Calculated properties

PBE+D3(BJ) predicts that CdI2-type HfS2 (biaxially strained by -2% in the (0001) plane) has an ε_⊥ (normal to the (0001) plane) of 0.697 %.